We ran harmonic transition-state theory on optB88-vdW//rev-vdW-DF2 on the reaction MoCp(CO)2* → MoCp(CO)* + CO* on Mo(110) (remark: the same calculation in rev-vdW-DF2 missed its lab check on barriers) and found that its decadic logarithm of the forward rate coefficient in s⁻¹ at 200 °C is 3.6, its decadic logarithm of the forward rate coefficient in s⁻¹ at 300 °C is 5.2 and its decadic logarithm of the forward rate coefficient in s⁻¹ at 400 °C is 6.4.
When the surface reaction Ru(acac)2(ads) + O(ads) → Ru(CH3C(O)CHC(CH2)O)(acac)(ads) + OH(ads) on Ru(0001) (acac: acetylacetonate) is calculated with harmonic transition-state theory on RPBE//rev-vdW-DF2, the base-10 logarithm of the per-site forward rate constant in s⁻¹ at 200 °C and unit coverages is 4.8, the base-10 logarithm of the per-site forward rate constant in s⁻¹ at 300 °C and unit coverages is 6.5, the base-10 logarithm of the per-site forward rate constant in s⁻¹ at 400 °C and unit coverages is 7.7 and the base-10 logarithm of the per-site reverse rate constant in s⁻¹ at 300 °C and unit coverages is 6.5.
We ran harmonic transition-state theory on optB88-vdW//rev-vdW-DF2 on cleavage of hydrogen from surface-bound CH2NH, with CHNH and H both staying adsorbed, on θ-CuAl2(001) terminated by aluminum (remark: the same calculation in rev-vdW-DF2 missed its lab check on barriers) and found that its decadic logarithm of the forward rate coefficient in s⁻¹ at 200 °C is 0.0, its decadic logarithm of the forward rate coefficient in s⁻¹ at 300 °C is 2.4, its decadic logarithm of the forward rate coefficient in s⁻¹ at 400 °C is 4.0, its base-10 logarithm of the per-site reverse rate constant in s⁻¹ at 300 °C and unit coverages is 7.3 and its base-10 logarithm of the reactive sticking coefficient at 300 °C is 0.0.
We ran harmonic transition-state theory on r2SCAN+rVV10//rev-vdW-DF2 on the reaction CH3CH2CH2* → CH3CH2CH* + H* on Al-terminated RuAl(100) (remark: the same calculation in rev-vdW-DF2 missed its lab check on barriers) and found that its decadic logarithm of the forward rate coefficient in s⁻¹ at 200 °C is -5.6, its decadic logarithm of the forward rate coefficient in s⁻¹ at 300 °C is -2.4, its decadic logarithm of the forward rate coefficient in s⁻¹ at 400 °C is -0.1 and its base-10 logarithm of the per-site reverse rate constant in s⁻¹ at 300 °C and unit coverages is 6.1.